Simulation summary

Ti3TaNi2 [Fmm2]; mBEEF; electronic DOS in a window of about ±0.2 eV centered on the Fermi energy: 1.063 states/eV per atom
Mg6LaSc [P4/mmm]; LDA; electronic DOS in a window of about ±0.2 eV centered on the Fermi energy: 0.587 states/eV per atom
cubic CoNb₃ [Pm3̄n]; TM; electronic DOS in a window of about ±0.2 eV centered on the Fermi energy: 0.825 states/eV per atom
TaBTe [R-3m]; HSE06+D3(BJ); electronic DOS in a window of about ±0.2 eV centered on the Fermi energy: 0.162 states/eV per atom; arithmetic mean of the Voigt and Reuss shear moduli: 100.7 GPa; isotropic Young's modulus in the Voigt–Reuss–Hill (VRH) scheme: 233.2 GPa; second-order elastic constant C11: 329.7 GPa; second-order elastic constant C12: 60.70 GPa; second-order elastic constant C13: 32.98 GPa
tetragonal Cu₂AgPt [P4mm], using the NiAgCu₂ cell parameters; GGA-PBEsol; electronic DOS in a window of about ±0.2 eV centered on the Fermi energy: 0.341 states/eV per atom; Fermi velocity averaged over the Fermi surface: 8.065 10⁵ m/s; orientationally averaged unscreened plasma frequency: 7.212 eV; basal-plane Drude plasma energy ħω_p: 7.417 eV; ħω_p,c: 6.784 eV; orientationally averaged ρλ figure of merit: 8.421 10⁻¹⁶ Ω m²
tetragonal ordered TiSiTe₀.₅Se₀.₅ [P4mm]; LDA; electronic DOS in a window of about ±0.2 eV centered on the Fermi energy: 0.208 states/eV per atom
Mo3Pb [Pm-3n]; r²SCAN+SOC; electronic DOS in a window of about ±0.2 eV centered on the Fermi energy: 0.607 states/eV per atom
rhombohedral InHf₂S [R3m], using the Ti₂InS cell parameters; HSE; electronic DOS in a window of about ±0.2 eV centered on the Fermi energy: 0.333 states/eV per atom; Fermi velocity averaged over the Fermi surface: 5.823 10⁵ m/s
YLaAl4 [F-43m], on the lattice of YScAl4; SOGGA; electronic DOS in a window of about ±0.2 eV centered on the Fermi energy: 0.648 states/eV per atom
cubic Ni₆BSn₂ [Fm3̄m]; BLYP; electronic DOS in a window of about ±0.2 eV centered on the Fermi energy: 0.737 states/eV per atom
trigonal Sc₂S [P3̄m1], [11̄00] axis strained uniaxially by +3.6%; GGA-PBEsol; electronic DOS in a window of about ±0.2 eV centered on the Fermi energy: 0.981 states/eV per atom; Fermi velocity averaged over the Fermi surface: 2.222 10⁵ m/s; energy difference ΔE with respect to the unstrained lattice: 8.470 meV per atom; σ_uniaxial (tensile > 0): 3.561 GPa
tetragonal ZrY₂Mg₃ [P4/mmm]; GGA-PBEsol; electronic DOS in a window of about ±0.2 eV centered on the Fermi energy: 1.113 states/eV per atom; arithmetic mean of the Voigt and Reuss shear moduli: 22.92 GPa; isotropic Young's modulus in the Voigt–Reuss–Hill (VRH) scheme: 59.70 GPa; second-order elastic constant C11: 62.20 GPa; second-order elastic constant C12: 45.67 GPa; second-order elastic constant C13: 45.33 GPa
hexagonal HfTe₂ [P6₃mc], external pressure of 4.5 GPa; HSE06+D3(BJ); electronic DOS in a window of about ±0.2 eV centered on the Fermi energy: 0.263 states/eV per atom
tetragonal Ir₂TaScCa [I4̄m2]; WC; electronic DOS in a window of about ±0.2 eV centered on the Fermi energy: 0.707 states/eV per atom
orthorhombic PtRh₃Mo₄ [Cmm2]; optPBE-vdW; electronic DOS in a window of about ±0.2 eV centered on the Fermi energy: 0.674 states/eV per atom
cubic Cu₅Sc [F4̄3m]; GGA-PBEsol; electronic DOS in a window of about ±0.2 eV centered on the Fermi energy: 0.598 states/eV per atom; arithmetic mean of the Voigt and Reuss shear moduli: 50.07 GPa; isotropic Young's modulus in the Voigt–Reuss–Hill (VRH) scheme: 134.2 GPa; second-order elastic constant C11: 200.0 GPa; second-order elastic constant C12: 109.6 GPa; second-order elastic constant C44: 53.61 GPa
orthorhombic CuNiCa₂ [Amm2]; r²SCAN; electronic DOS in a window of about ±0.2 eV centered on the Fermi energy: 0.432 states/eV per atom; Fermi velocity averaged over the Fermi surface: 5.039 10⁵ m/s; orientationally averaged unscreened plasma frequency: 3.926 eV; orientationally averaged ρλ figure of merit: 19.06 10⁻¹⁶ Ω m²
cubic SnNi₃ [Pm3̄m], using the Ni₃Ga cell parameters; PBEsol+SOC; electronic DOS in a window of about ±0.2 eV centered on the Fermi energy: 0.578 states/eV per atom; largest on-site spin moment: 0.000 μB
cubic LaAg₂Ca [Fm3̄m]; vdW-DF-cx; electronic DOS in a window of about ±0.2 eV centered on the Fermi energy: 0.738 states/eV per atom; Fermi velocity averaged over the Fermi surface: 4.335 10⁵ m/s
CrB-type YGe [Cmcm], +3.6% shear strain between [010] and [100]; HSE; electronic DOS in a window of about ±0.2 eV centered on the Fermi energy: 0.398 states/eV per atom; Fermi velocity averaged over the Fermi surface: 5.676 10⁵ m/s; energy difference ΔE with respect to the unstrained lattice: 4.809 meV per atom; stress in shear: 1.901 GPa
tetragonal Ru₂GeAl [P4/mmm], using the Ru₂GeSn cell parameters; GGA-PBEsol; electronic DOS in a window of about ±0.2 eV centered on the Fermi energy: 0.619 states/eV per atom; Fermi velocity averaged over the Fermi surface: 4.147 10⁵ m/s; orientationally averaged unscreened plasma frequency: 6.103 eV; basal-plane Drude plasma energy ħω_p: 6.241 eV; ħω_p,c: 5.818 eV; orientationally averaged ρλ figure of merit: 8.849 10⁻¹⁶ Ω m²
monoclinic ordered InP₀.₂As₀.₄Sb₀.₄ [C2/m], [001], [010] shear strain component = +4.5%; r²SCAN; electronic DOS in a window of about ±0.2 eV centered on the Fermi energy: 0.463 states/eV per atom; energy difference ΔE with respect to the unstrained lattice: 4.494 meV per atom; stress in shear: 1.336 GPa
trigonal Nb₂Ta₂CN [P3m1], (0001) biaxial strain, ε = +1%; r²SCAN; electronic DOS in a window of about ±0.2 eV centered on the Fermi energy: 0.382 states/eV per atom; energy difference ΔE with respect to the unstrained lattice: 3.972 meV per atom; average of the two in-plane principal stresses (tension taken as positive): 4.502 GPa
LaZrSi3 [P63/mmc]; v2-sregTM; electronic DOS in a window of about ±0.2 eV centered on the Fermi energy: 0.245 states/eV per atom